C11H9F2NO3 (space group P21) by r2SCAN+rVV10 → mean Bader basin volume (C) 8.6 Å³, mean Bader basin volume (H) 5.5 Å³, mean Bader basin volume (O) 17.6 Å³, mean Bader basin volume (N) 11.1 Å³, mean Bader basin volume (F) 15.8 Å³
Ta2TeSe2 (space group C2/m) by r2SCAN+rVV10 → mean interband ε2 from 800 to 2500 nm 13
Mo2Ba2N5 (space group C2/m) by r2SCAN → nearest neighbours (Mo–N) 1.76 Å, nearest neighbours (Ba–N) 2.64 Å
AgPd3Mg2 (space group P4/mmm) by r2SCAN → shear modulus 35.0 GPa, Young's modulus 95.3 GPa, Poisson ratio 0.36, density 8.37 g/cm³, hydrostatic bulk modulus 115 GPa, universal anisotropy index 6.7
AlFe4VSi2 (space group R-3m) by r2SCAN shifted to the HSE06 gap → theoretical onset above band gap 0.30 eV, onset of direct absorption at 10 per μm 1.84 eV, direct absorption at 589 nm 29 per μm, efficiency of an ideal solar cell 0.5 μm thick by direct absorption 22.5 %
Zn4KAs3 (space group R-3m) by HSE06 → theoretical least direct gap 0.68 eV, theoretical band gap with spin-orbit coupling 0.57 eV, theoretical least direct gap with spin-orbit coupling 0.57 eV
Zr2La2O5Te2 (space group I4/mmm) by r2SCAN+rVV10 → field gradient Vzz (La) 9.07 ×10²¹ V/m², field gradient's asymmetry (La) 0.00, quadrupole coupling size (La) 45.2 MHz, highest NQR line (La) 9.68 MHz, field gradient Vzz (Zr) 4.79 ×10²¹ V/m², field gradient's asymmetry (Zr) 0.00
Eu2PBr (space group R-3m) by r2SCAN+rVV10 → unscreened plasma energy of free electrons 0.84 eV, least unscreened plasma energy over polarisations 0.69 eV, lowest plasmon 12.58 eV, sunlight absorbed by an opaque piece 76 %, daylight through a 10 nm film 69 %, width of hyperbolic range 0.00 eV
Ga3Cu2Mg4 (space group C2/m) by r2SCAN → absorption of a small sphere in water (400 to 700 nm) 11 μm²/μm³, absorption of a small sphere in water (700 to 1350 nm) 3.4 μm²/μm³
Ta4Ti2Ba7O21 (space group R-3m) by r2SCAN → field gradient Vzz (Ti) 2.86 ×10²¹ V/m², field gradient's asymmetry (Ti) 0.00, quadrupole coupling size (Ti) 17.1 MHz, highest NQR line (Ti) 3.66 MHz
GaMn4Ti3 (space group P4/mmm) by r2SCAN → electrons per atom (filled shells, Ti 3d) 2.9, band centre from the Fermi level (filled shells, Ti 3d) -1.61 eV, electrons per atom (filled shells, Mn 3d) 5.8, band centre from the Fermi level (filled shells, Mn 3d) -2.36 eV, electrons per atom (filled shells, Ga 4s) 1.3, band centre from the Fermi level (filled shells, Ga 4s) -7.23 eV
C9H16ClNO5 (space group P-1) by r2SCAN+rVV10 → mean Bader charge (C) 0.26 e, mean Bader charge (H) 0.36 e, mean Bader charge (O) -1.24 e, mean Bader charge (N) -1.14 e, mean Bader charge (Cl) -0.75 e
SnCrLaO6 (space group P-31c) by HSE06 → sizes of the largest moments within atomic spheres (Cr) 0.98 μB
pyroxene MnNaGe2O6 by r2SCAN+U shifted to the HSE06 gap → theoretical onset above band gap 0.19 eV, onset of direct absorption at 10 per μm 3.69 eV, direct absorption at 589 nm 0.00 per μm, efficiency of an ideal solar cell 0.5 μm thick by direct absorption 5.7 %
Mg2CuCl6 (space group C2/m) by r2SCAN+U+rVV10 → largest spin moment within a sphere 0.63 μB
Ca2PO4Cl (space group Pbcm) by r2SCAN → shear modulus 44.6 GPa, Young's modulus 111 GPa, Poisson ratio 0.25, density 3.01 g/cm³, hydrostatic bulk modulus 71.3 GPa, universal anisotropy index 0.22